Calculated properties

- NiPtGeO5 (P-1): r2SCAN+U maximum magnetic moment on an individual atom 1.69 Bohr magnetons, magnetization 0.00 T, min(E_non-FM) − E_FM -22 meV per magnetic atom
- Nb2VO7 (P4/mmm): r2SCAN+U+rVV10 maximum magnetic moment on an individual atom 0.69 Bohr magnetons, magnetization 0.00 T, min(E_non-FM) − E_FM -48 meV per magnetic atom
- MnNi3 (I4/mmm): r2SCAN (remark: the magnetic order is undecided) maximum magnetic moment on an individual atom 3.51 Bohr magnetons, magnetization 1.46 T, spin polarization ratio at the Fermi energy (absolute value) 65 %, min(E_non-FM) − E_FM 1 meV per magnetic atom; vs measured: MnNi3 (L1_2, Pm-3m): saturation magnetisation = 1 T; MnNi3 (Pm-3m): ordered moment = 3.15 μB (for Mn, atomically ordered alloy, approximate value)
- tetragonal LiMn₂Co₂Sb₂ (P-4m2): r2SCAN maximum magnetic moment on an individual atom 3.69 Bohr magnetons, magnetization 0.78 T, spin polarization ratio at the Fermi energy (absolute value) 83 %, min(E_non-FM) − E_FM 53 meV per magnetic atom